Computed values

Compound, Symmetry, Method, Mean atomic volume [A^3/atom]
C₄Eu₃Fe₄La, I4mm, DFT (r2SCAN), 16.3